Relaxed structures from a DFT study of the gas-phase ligand exchange ScHBr2 + BH3 → ScH2Br + BH2Br

They can include metastable forms and fragments. Learned potentials proposed many of the starting structures.

The reactants' complex (1 B, 2 Br, 4 H and 1 Sc atoms, singlet), relaxed in ωB97X-D3(BJ):
8
pbc="F F F"
Sc 0.391 -0.509 0.817
Br 0.044 -2.885 1.114
Br 1.659 0.671 2.504
H -1.147 0.61 0.098
B -0.438 0.575 -0.948
H -0.911 1.171 -1.863
H -0.268 -0.644 -1.155
H 0.671 1.01 -0.566
